Computed values

At the HSE06 on r2SCAN geometries level, the O atom (of those within 4 Å) whose 1s level changes most at interstitial H (charge -1) in amorphous InGaZnO_x (In/Ga/Zn molar ratio 10/1/1) (remark: such values missed their lab check; a learned potential made the glass; some sites include a lasting rearrangement of the glass; most sites probably have a lower form) shows a size of the quadrupole coupling C_Q of ¹⁷O (mean over the 3 sites where it's bonded to 4 In) of 1.91 MHz.